Computed values

With r²SCAN, we obtain for Zr$_{2}$InN [R$\bar{3}$m] an electron phonon coupling lambda of 0.45, a three lowest branches share of lambda of 27 %, a superconducting temperature of 0.86 K, a superconducting temperature anisotropic of 0.92 K, a superconducting temperature by McMillan's formula of 1.0 K and a superconducting temperature by Allen and Dynes formula of 1.0 K. With r²SCAN, we obtain for PrAuAl [Pnma] an electron phonon coupling lambda of 0.70, a three lowest branches share of lambda of 23 %, a superconducting temperature without 4f moments of 2.9 K, a superconducting temperature anisotropic without 4f moments of 3.1 K, a superconducting temperature by McMillan's formula without 4f moments of 3.3 K and a superconducting temperature by Allen and Dynes formula without 4f moments of 3.4 K. With r²SCAN, we obtain for WGe$_{2}$ [Pnma] an electron phonon coupling lambda of 0.08, a three lowest branches share of lambda of 11 %, a superconducting temperature of 0.00 K, a superconducting temperature anisotropic of 0.00 K, a Sommerfeld coefficient with phonon enhancement of 0.87 mJ/(K² mol of formula units) and a states of both spins at Fermi level of 0.11 per eV per atom. Calculations on BaMg$_{2}$Ge$_{2}$ [I4/mmm] with r²SCAN yield an electron phonon coupling lambda of 0.22, a three lowest branches share of lambda of 25 %, a superconducting temperature of 0.00 K, a superconducting temperature anisotropic of 0.00 K, a Sommerfeld coefficient with phonon enhancement of 2.3 mJ/(K² mol of formula units) and a states of both spins at Fermi level of 0.16 per eV per atom. Calculations on ZrAl$_{4}$C$_{4}$ [P$\bar{3}$m1] with r²SCAN yield an electron phonon coupling lambda of 0.23, a three lowest branches share of lambda of 20 %, a superconducting temperature of 0.00 K, a superconducting temperature anisotropic of 0.15 K, a Sommerfeld coefficient with phonon enhancement of 2.8 mJ/(K² mol of formula units) and a states of both spins at Fermi level of 0.11 per eV per atom. With PBEsol+SOC, we obtain for YGaI [P-3m1] an electron phonon coupling lambda of 0.18, a three lowest branches share of lambda of 10 %, a superconducting temperature of 0.00 K, a superconducting temperature anisotropic of 0.00 K, a Sommerfeld coefficient with phonon enhancement of 2.5 mJ/(K² mol of formula units) and a states of both spins at Fermi level of 0.29 per eV per atom. Calculations on Ca$_{2}$Ir$_{2}$Cu [Immm] with PBEsol+SOC yield an electron phonon coupling lambda of 0.27, a three lowest branches share of lambda of 37 %, a superconducting temperature of 0.00 K, a superconducting temperature anisotropic of 0.00 K, a Sommerfeld coefficient with phonon enhancement of 6.3 mJ/(K² mol of formula units) and a states of both spins at Fermi level of 0.42 per eV per atom. Calculations on Ca3AuIn3Ge2 [P-62m] with PBEsol+SOC yield an electron phonon coupling lambda of 0.17, a three lowest branches share of lambda of 18 %, a superconducting temperature of 0.00 K, a superconducting temperature anisotropic of 0.00 K, a Sommerfeld coefficient with phonon enhancement of 4.7 mJ/(K² mol of formula units) and a states of both spins at Fermi level of 0.19 per eV per atom. With r²SCAN, we obtain for LaBiS [P4/nmm] an electron phonon coupling lambda of 0.25, a three lowest branches share of lambda of 27 %, a superconducting temperature of 0.00 K, a superconducting temperature anisotropic of 0.00 K, a Sommerfeld coefficient with phonon enhancement of 1.1 mJ/(K² mol of formula units) and a states of both spins at Fermi level of 0.13 per eV per atom. With r²SCAN, we obtain for HoPt [Pnma] an electron phonon coupling lambda of 0.28, a three lowest branches share of lambda of 27 %, a superconducting temperature without 4f moments of 0.00 K, a superconducting temperature anisotropic without 4f moments of 0.00 K, a Sommerfeld coefficient with phonon enhancement of 3.1 mJ/(K² mol of formula units) and a states of both spins at Fermi level of 0.52 per eV per atom. With r²SCAN, we obtain for SmAu2Si2 [I4/mmm, No. 139] an electron phonon coupling lambda of 0.36, a three lowest branches share of lambda of 26 %, a superconducting temperature without 4f moments of 0.00 K, a superconducting temperature anisotropic without 4f moments of 0.00 K, a Sommerfeld coefficient with phonon enhancement of 3.8 mJ/(K² mol of formula units) and a states of both spins at Fermi level of 0.24 per eV per atom. Calculations on YPt$_{5}$Al$_{2}$ [I4/mmm] with PBEsol+SOC yield an electron phonon coupling lambda of 0.16, a three lowest branches share of lambda of 31 %, a superconducting temperature of 0.00 K, a superconducting temperature anisotropic of 0.00 K, a Sommerfeld coefficient with phonon enhancement of 4.4 mJ/(K² mol of formula units) and a states of both spins at Fermi level of 0.20 per eV per atom.